Crystal & Symmetry & System & Theory & Remark & Result \\
\hline
Li4Ti2O5 & Cmmm & (110) surface & r²SCAN & - & work function 2.69 eV \\
La3 O2 Sn1 & I4/mmm & - & r2SCAN, for the best-conducting or the mean polarisation & above a zero of ε1 at 0.95 eV that is too damped to count & energy of the lowest plasmon for the best-conducting or the mean polarisation 8.56 eV \\